Computed values

PET-OMat-S (machine-learned potential) gives NbPt [#10] (on the lattice of NbCu) a lowest zone-centre optic mode frequency (negative when imaginary) of 102.7 cm⁻¹.